DD-RSH-CAM run on MgZn7Se8 (F-43m), interstitial K, an ordered alloy finished: distance from the K atom to its nearest neighbour, Zn (charge +1) = 2.75 Å